Calculated properties

formula; system; theory; 4th shortest Al–O interatomic distance [Å]; Al–O stretching force constant for the 4th nearest O atom [eV/Å²]; 5th shortest Al–O interatomic distance [Å]; Al–O stretching force constant for the 5th nearest O atom [eV/Å²]; 6th shortest Al–O interatomic distance [Å]; Al–O stretching force constant for the 6th nearest O atom [eV/Å²]
baddeleyite-type hafnia; point defect Al_Hf, net charge +1 e; r²SCAN; 1.92; 3.1; 1.99; 0.0; 2.42; -3.7